DFT results

formula	space group	case	theory	remark	result
ligand dissociation step Al[MeC(NiPr)2](C<sub>2</sub>H<sub>5</sub>)* → Al(C<sub>2</sub>H<sub>5</sub>)* + MeC(NiPr)2* on the Al/Ni-terminated (110) facet of NiAl	-	iPr-amd: N,N'-diisopropylacetamidinate	r2SCAN+rVV10//rev-vdW-DF2	the same calculation in rev-vdW-DF2 missed its lab check	transition-state energy relative to the adsorbed reactant 1.08 eV
an extra La atom in amorphous silicon oxycarbide with 9% C and no H	-	charge +1, Fermi level at mid-gap, mean over cells' lowest sites	DD-PBE0 on r2SCAN geometries	not checked against measurements; the glass is a bond-switching model	solution energy relative to a free lanthanum atom -6.08 eV
alpha-quartz SiO2	P3221	B on Si's site next to interstitial H, charge -1, spin 1/2, about C1 symmetry, nucleus: B with 4 O at 1.46 to 1.47 Å, part of the defect, 2.69 Å from the atom with the most spin	PBEsol on HSE06 geometries	this charge is never the stable one	¹¹B isotropic HFCC -0.74 MHz; A<sub>dip</sub>(¹¹B) (A∥ = A<sub>iso</sub> + 2A_dip) 1.07 MHz; e²qQ/h for ¹¹B 0.14 MHz; site spin magnetisation (Voronoi-cell integration) 0.001 electrons
clean strained Si(001)-(2×1), ε<sub>∥</sub> = +3.0%	-	reaction Sn (second layer) + Si (top layer) → Sn (top layer) + Si (second layer) (direct exchange between the top two layers; the two bonded atoms swap places directly, with no adatom or vacancy to help), 2.51 nm² supercell	RPBE//r2SCAN+rVV10	not checked against measurements	forward reaction barrier, E<sub>a</sub>,fwd 1.15 eV; barrier for the reverse reaction 1.62 eV